* PdNi5 in C2/m, (100) surface, 7.5 Å film: DFT (PBEsol) work function Φ 4.7 eV
* face-centered cubic ruthenium metal, (001) slab, 16.9 Å thick: DFT (r2SCAN) work function Φ 4.9 eV [experiment: Ru (P63/mmc): work function = 5.52 eV ((001) face, macroscopic work function)]
* TaWGeSi3 in Amm2, (010) slab, 9.2 Å thick: optB86b-vdW work function Φ 4.5 eV
* TiAl2 in Cmmm, (100) surface, 7.8 Å film: DFT (r2SCAN) work function Φ 4.3 eV
* 1T-titanium diselenide, 2D sheet, 2-layer: DFT-LDA work function Φ 5.6 eV
* CuAuSn in I4/mmm, (001) slab, 19.2 Å thick: DFT (PBEsol) work function Φ 4.6 eV
* VNbS4 in Pm, 2D sheet, 2-layer: PBE+D3(BJ) work function Φ 6.0 eV
* Hf2VRh in P4/mmm, (110) surface, 9.1 Å film: DFT (r2SCAN) work function Φ 4.1 eV